compound	space group	case	functional	result
Mo3WS8	-	sheet, +0.8% biaxial strain in its plane	PBE	avg. NN distance rNN 2.417 Å; vertical height h between the lowest and highest atoms 3.112 Å; minimum first-shell coordination distance d_min of Mo 2.416 Å; longest Mo–X distance (X = first-shell neighbor) 2.423 Å
TaNbP2	Imm2	+3% biaxial strain in the (001) plane, other dimensions held	PBEsol	avg. NN distance rNN 2.555 Å; minimum first-shell coordination distance d_min of P 2.555 Å; longest P–X distance (X = first-shell neighbor) 2.584 Å
Al3 Ga1 N6 P2	#156	cell parameters taken from GaAl3B2N6	PBE	avg. NN distance rNN 1.785 Å; average distance from the P site to its first coordination shell 1.666 Å
ZrHf3O8	C222	on the lattice of ZrTi3O8	PBEsol	avg. NN distance rNN 1.956 Å; ⟨d⟩ from the Hf site to its 6 NNs 1.986 Å
Ta2Si	I4/mcm	+1.5% biaxial strain in the (001) plane, other dimensions held	PBEsol	avg. NN distance rNN 2.609 Å; minimum first-shell coordination distance d_min of Si 2.522 Å; longest Si–X distance (X = first-shell neighbor) 2.652 Å
Re1 Se4 W1	-	two-dimensional crystal	r2SCAN	avg. NN distance rNN 2.513 Å; vertical height h between the lowest and highest atoms 3.528 Å; unit-cell edge length a 3.261 Å; lattice parameter b 5.790 Å; ⟨d⟩ from the Se site to its 3 NNs 2.537 Å
Se1 Te1 Zn2	#156	+1.5% equibiaxial strain in (11-20), other strain components zero	PBE	avg. NN distance rNN 2.561 Å; minimum first-shell coordination distance d_min of Te 2.648 Å; longest Te–X distance (X = first-shell neighbor) 2.711 Å
B2 O3	#167	+3% equibiaxial strain in (0001), other strain components zero	r²SCAN+rVV10	avg. NN distance rNN 1.378 Å; minimum first-shell coordination distance d_min of B 1.378 Å; longest B–X distance (X = first-shell neighbor) 1.378 Å
In2 P1 Sb1	#160	+2% equibiaxial strain in (0001), other strain components zero	PBE	avg. NN distance rNN 2.688 Å; minimum first-shell coordination distance d_min of Sb 2.830 Å; longest Sb–X distance (X = first-shell neighbor) 2.889 Å
N2 Si1 Zn1	#156	+3.6% equibiaxial strain in (0001), other strain components zero	PBEsol	avg. NN distance rNN 1.812 Å; minimum first-shell coordination distance d_min of N 1.672 Å; longest N–X distance (X = first-shell neighbor) 2.137 Å
Li2 Mo1 O4 Ti1	#187	cell parameters taken from Li2HfMoO4	PBEsol	avg. NN distance rNN 2.060 Å; ⟨d⟩ from the Ti site to its 6 NNs 2.096 Å
Nb1 O2	#141	cell parameters taken from TiO2	PBEsol	avg. NN distance rNN 1.889 Å; ⟨d⟩ from the Nb site to its 6 NNs 2.005 Å
Hf1 N2 Ti1	#187	cell parameters taken from HfZrN2	PBEsol	avg. NN distance rNN 2.253 Å; ⟨d⟩ from the Ti site to its 6 NNs 2.243 Å
Cd2 Hg2 Se3 Te1	#6	+2.25% [100]/[001] shear strain	PBEsol	avg. NN distance rNN 2.666 Å; minimum first-shell coordination distance d_min of Se 2.634 Å; longest Se–X distance (X = first-shell neighbor) 2.666 Å
Li1 O3 Sb1	#148	cell parameters taken from LiBiO3	r2SCAN	avg. NN distance rNN 2.046 Å; ⟨d⟩ from the Sb site to its 6 NNs 2.034 Å
Ga1 In1 Se1 Te1	#164	+2% equibiaxial strain in (0001), other strain components zero	PBE+D3(BJ)	avg. NN distance rNN 2.660 Å; minimum first-shell coordination distance d_min of In 2.635 Å; longest In–X distance (X = first-shell neighbor) 2.820 Å
Hf2 O8 V1 Zr1	#65	-3.6% equibiaxial strain in (001), other strain components zero	r2SCAN	avg. NN distance rNN 1.945 Å; minimum first-shell coordination distance d_min of Zr 1.997 Å; longest Zr–X distance (X = first-shell neighbor) 2.083 Å
As1 S1 Se2 Tl3	#8	+2.25% equibiaxial strain in (001), other strain components zero	PBEsol	avg. NN distance rNN 2.645 Å; minimum first-shell coordination distance d_min of As 2.254 Å; longest As–X distance (X = first-shell neighbor) 2.430 Å
Al3 Ga3 N4 P2	#8	-3.6% equibiaxial strain in (001), other strain components zero	PBEsol	avg. NN distance rNN 1.951 Å; minimum first-shell coordination distance d_min of Al 1.851 Å; longest Al–X distance (X = first-shell neighbor) 1.940 Å
Ga2SbAs	P-4m2	+3% biaxial strain in the (100) plane, other dimensions held	LDA	avg. NN distance rNN 2.561 Å; minimum first-shell coordination distance d_min of As 2.507 Å; longest As–X distance (X = first-shell neighbor) 2.539 Å
C1 N1 Ti2	#123	+1.5% equibiaxial strain in (100), other strain components zero	PBE	avg. NN distance rNN 2.161 Å; minimum first-shell coordination distance d_min of Ti 2.161 Å; longest Ti–X distance (X = first-shell neighbor) 2.176 Å
Co1 Pt1 Si1	#6	cell parameters taken from PtPdSi	PBEsol	avg. NN distance rNN 2.384 Å; average distance from the Co site to its first coordination shell 2.597 Å
O4 Sn3 Zn1	-	two-dimensional crystal	r2SCAN	avg. NN distance rNN 2.086 Å; vertical height h between the lowest and highest atoms 2.382 Å; unit-cell edge length a 3.981 Å; lattice parameter b 7.317 Å; ⟨d⟩ from the Zn site to its 4 NNs 1.996 Å
Al4 As3 Sb1	#8	+4.5% equibiaxial strain in (010), other strain components zero	PBEsol	avg. NN distance rNN 2.554 Å; minimum first-shell coordination distance d_min of As 2.524 Å; longest As–X distance (X = first-shell neighbor) 2.603 Å
Sn2NbTiO6	I4mm	+3% biaxial strain in the (001) plane, other dimensions held	PBEsol	avg. NN distance rNN 2.027 Å; minimum first-shell coordination distance d_min of O 1.776 Å; longest O–X distance (X = first-shell neighbor) 2.069 Å
F1 I1 Pb1	-	two-dimensional crystal, +1.5% in-plane biaxial strain	PBE	avg. NN distance rNN 2.868 Å; vertical height h between the lowest and highest atoms 6.122 Å; minimum first-shell coordination distance d_min of I 3.422 Å; longest I–X distance (X = first-shell neighbor) 3.734 Å
Ga1 In1 Se2	#23	+1.5% equibiaxial strain in (001), other strain components zero	r2SCAN	avg. NN distance rNN 2.688 Å; minimum first-shell coordination distance d_min of Ga 2.445 Å; longest Ga–X distance (X = first-shell neighbor) 3.499 Å
Ta1 Zn2	#227	cell parameters taken from HfZn2	PBE	avg. NN distance rNN 2.748 Å; ⟨d⟩ from the Ta site to its 16 NNs 3.081 Å
tetragonal TiRh	-	+3.6% equibiaxial strain in (001), other strain components zero	r2SCAN	avg. NN distance rNN 2.748 Å; minimum first-shell coordination distance d_min of Rh 2.748 Å; longest Rh–X distance (X = first-shell neighbor) 3.047 Å
carobbiite (KF)	-	+3.6% equibiaxial strain in (111), other strain components zero	PBE	avg. NN distance rNN 2.776 Å; minimum first-shell coordination distance d_min of K 2.776 Å; longest K–X distance (X = first-shell neighbor) 2.776 Å
Al3PAs2	I-4m2	+2.25% uniaxial strain along [100], other dimensions held	LDA	avg. NN distance rNN 2.419 Å; minimum first-shell coordination distance d_min of Al 2.388 Å; longest Al–X distance (X = first-shell neighbor) 2.459 Å
Bi1 Ga1	#216	cell parameters taken from GaSb	r2SCAN	avg. NN distance rNN 2.656 Å; ⟨d⟩ from the Bi site to its 4 NNs 2.656 Å